| crystal | symmetry | system | method | frequency at 50% cumulative lattice thermal conductivity for 100 nm grains [1/cm] | frequency at 90% cumulative lattice thermal conductivity for 100 nm grains [1/cm] |
|---|---|---|---|---|---|
| MgFeRhO4 | P4122 | at 600 K | r2SCAN+U | 85 | 161 |
| Cu2In2SiS6 | Cc | at 300 K | r2SCAN meta-GGA | 32 | 72 |